orthorhombic Sr2LaWN4 (space group Pmn2_1)
functional: r2SCAN
mean Bader charge (Sr): 1.43 e
mean Bader charge (La): 1.49 e
mean Bader charge (W): 2.36 e
mean Bader charge (N): -1.68 e

Sc4IrIn3 (space group P4/mmm)
functional: r2SCAN
mean Bader charge (Sc): 1.38 e
mean Bader charge (Ir): -1.98 e
mean Bader charge (In): -1.18 e

orthorhombic Ca3ZnGa2 (space group Cmmm)
functional: r2SCAN
mean Bader charge (Ca): 1.30 e
mean Bader charge (Zn): -1.16 e
mean Bader charge (Ga): -1.37 e

monoclinic RbAg2Ca2F7 (space group C2/m)
functional: r2SCAN
mean Bader charge (Rb): 0.91 e
mean Bader charge (Ag): 0.74 e
mean Bader charge (Ca): 1.67 e
mean Bader charge (F): -0.82 e

hexagonal CaLa5Al3 (space group P6_3/mcm)
functional: r2SCAN
mean Bader charge (Ca): 1.21 e
mean Bader charge (La): 0.82 e
mean Bader charge (Al): -1.77 e

cubic SrLa12Co6 (space group Im-3)
functional: r2SCAN
mean Bader charge (Sr): 0.69 e
mean Bader charge (La): 0.65 e
mean Bader charge (Co): -1.33 e

tetragonal La2Ni4PdGa3 (space group P-4m2)
functional: r2SCAN
mean Bader charge (La): 1.52 e
mean Bader charge (Ni): -0.50 e
mean Bader charge (Pd): -0.67 e
mean Bader charge (Ga): -0.12 e

SrZnCoF6 (space group P-31c)
functional: r2SCAN+U
mean Bader charge (Sr): 1.75 e
mean Bader charge (Zn): 1.51 e
mean Bader charge (Co): 1.54 e
mean Bader charge (F): -0.80 e

Li4Tl3Pb (space group I4/mmm)
functional: r2SCAN
mean Bader charge (Li): 0.87 e
mean Bader charge (Tl): -0.81 e
mean Bader charge (Pb): -1.03 e

rhombohedral ZrNiAl2 (space group R-3m)
functional: r2SCAN
mean Bader charge (Zr): 1.27 e
mean Bader charge (Ni): -2.47 e
mean Bader charge (Al): 0.60 e

monoclinic Na3Sr2PaSe6 (space group C2/m)
functional: r2SCAN+rVV10
mean Bader charge (Na): 0.86 e
mean Bader charge (Sr): 1.49 e
mean Bader charge (Pa): 2.20 e
mean Bader charge (Se): -1.29 e

tetragonal PaSiO4 (space group I4_1/amd)
functional: r2SCAN
mean Bader charge (Pa): 2.80 e
mean Bader charge (Si): 3.31 e
mean Bader charge (O): -1.53 e

tetragonal La2Rh4BiAs3 (space group P-4m2)
functional: r2SCAN
mean Bader charge (La): 1.58 e
mean Bader charge (Rh): -0.57 e
mean Bader charge (Bi): 0.29 e
mean Bader charge (As): -0.39 e

rhombohedral IrPd3Al4 (space group R3)
functional: r2SCAN
mean Bader charge (Ir): -3.05 e
mean Bader charge (Pd): -1.61 e
mean Bader charge (Al): 1.97 e

tetragonal Ba5MgIn2 (space group I4/mcm)
functional: r2SCAN
mean Bader charge (Ba): 0.97 e
mean Bader charge (Mg): -1.52 e
mean Bader charge (In): -1.67 e

cubic V15Rh (space group Pm-3m)
functional: r2SCAN
mean Bader charge (V): 0.12 e
mean Bader charge (Rh): -1.84 e